According to HISS, orthorhombic ordered LiTa₀.₅Nb₀.₅O₃ (Imm2, no. 44) has a computed smallest direct gap of 4.856 eV.
According to GW (G0W0@HSE06), B1 CaTe (at a pressure of 1.5 GPa) has a computed smallest direct gap of 4.337 eV.
According to r²SCAN+rVV10, tetragonal ordered Sc₀.₂₅Ga₀.₂₅Al₀.₅N (P-42m, no. 111) ((001) plane strained biaxially by +0.5%) has a computed smallest direct gap of 3.853 eV.
According to HSE06, cubic CaF₂ (uniaxial ε_[110] = +2%, ε_⊥ = 0) has a computed smallest direct gap of 9.541 eV. When unstrained CaF2 (fluorite, Fm-3m) is measured, the smallest direct gap is 11.7 eV (single crystal, Γ15-Γ1 interband transition, above exciton peak, reflection spectra).
According to HISS+SOC, monoclinic MgO₆V₂ (C2/m, no. 12) has a computed smallest direct gap of 5.311 eV.
At the DSH level, cubic Cl₆Rb₂Se (Fm-3m, no. 225) shows a computed smallest direct gap of 4.558 eV.
According to rSCAN, monoclinic CsHS (P2₁/m, no. 11) ((010) plane strained biaxially by -0.5%) has a computed smallest direct gap of 3.539 eV.
According to HSE06, Ga3B2P5 (Imm2) has a computed smallest direct gap of 1.634 eV.